Task: estimate the OFR2 result for Mn incorporated on the Mo sublattice (Mn_Mo) in cubic V₂MoCr (Fm-3m, cubic) (substituted fraction x = 1/8) (remark: doubtful: it includes the strain energy of another functional's geometry).
Answer: substitution energy -0.44 eV

Task: estimate the r²SCAN+rVV10 result for N incorporated on the O sublattice (N_O) (site 1 of 2) in rhombohedral CaNi₄O₈ (R-3m, rhombohedral) (substituted fraction x = 1/16) (remark: doubtful: it includes the strain energy of another functional's geometry).
Answer: substitution energy 3.11 eV

Task: estimate the optB86b-vdW result for Pt incorporated on the Rh sublattice (Pt_Rh) (4-fold site) in hexagonal YRh₆Si₄ (P-6m2, hexagonal) (substituted fraction x = 1/18) (remark: doubtful: it includes the strain energy of another functional's geometry).
Answer: substitution energy -0.10 eV

Task: estimate the HSE06 hybrid DFT result for Tl incorporated on the Cd sublattice (Tl_Cd) (site 2 of 4) in monoclinic Cd₄S₃Te (Pm, monoclinic) (substituted fraction x = 1/16) (remark: doubtful: it includes the strain energy of another functional's geometry).
Answer: substitution energy 1.52 eV

Q: What does PET-OMAD-S (machine-learned potential) give for Se substituting for Bi in RbGaBiH (P3m1) (1 in 9)?
A: The substitution energy is -0.93 eV.

Task: estimate the BEEF-vdW result for As incorporated on the P sublattice (As_P) in monoclinic trimolybdenum phosphide (Mo₃P) (C2, monoclinic) (substituted fraction x = 1/8) (remark: doubtful: it includes the strain energy of another functional's geometry).
Answer: substitution energy 1.41 eV

Q: What does r²SCAN+SOC give for La incorporated on the Sc sublattice (La_Sc) (site 2 of 2) in orthorhombic discandium trisulfide (Sc₂S₃) (Fddd, orthorhombic) (substituted fraction x = 1/16) (remark: doubtful: it includes the strain energy of another functional's geometry)?
A: The substitution energy is 0.07 eV.

Q: What does PET-OMAD-S (machine-learned potential) give for Sn substituting for Ir in Ca5Ir3O12 (P-62m) (1 in 6)?
A: The substitution energy is -2.31 eV.

Task: estimate the r²SCAN+SOC result for Al substituting for Ge in YPt2Ge (Pnma) (1 in 8) (remark: doubtful: it includes the strain energy of another functional's geometry).
Answer: substitution energy -0.72 eV

Q: What does PET-MAD-S 1.6 (machine-learned potential) give for Ge incorporated on the Al sublattice (Ge_Al) in NiAs-type aluminium arsenide (substituted fraction x = 1/24)?
A: The substitution energy is 1.35 eV.

Q: What does HSE06 hybrid DFT give for Ti substituting for Sc in Sc2In2GaN5 (Immm) (1 in 6) (remark: doubtful: it includes the strain energy of another functional's geometry)?
A: The substitution energy is 1.20 eV.

Task: estimate the MS1 result for Co incorporated on the Ni sublattice (Co_Ni) in orthorhombic Sc₅Ni₂Sn (Fmmm, orthorhombic) (substituted fraction x = 1/8) (remark: doubtful: it includes the strain energy of another functional's geometry).
Answer: substitution energy 0.46 eV

Task: estimate the r2SCAN meta-GGA result for Ge incorporated on the P sublattice (Ge_P) (site 7 of 7) in rhombohedral In₄Ga₃P₇ (R3m, rhombohedral) (substituted fraction x = 1/21).
Answer: substitution energy 1.66 eV

Q: What does r2SCAN meta-GGA give for O substituting for N (next to 3 Cr and 3 Ti) in CrTi2ZrN4 (R3m) (1 in 16)?
A: The substitution energy is -1.75 eV.

Task: estimate the HSE06 hybrid DFT result for Bi substituting for Sb (site 1 of 2) in In7P2As2Sb3 (I-4m2) (1 in 6).
Answer: substitution energy 0.47 eV

Task: estimate the rMS-RPBEl result for Ta incorporated on the Hf sublattice (Ta_Hf) (next to 3 Se and 3 Te) in trigonal Hf₃TiSe₄Te₄ (P3m1, trigonal) (substituted fraction x = 1/9) (remark: doubtful: it includes the strain energy of another functional's geometry).
Answer: substitution energy 1.95 eV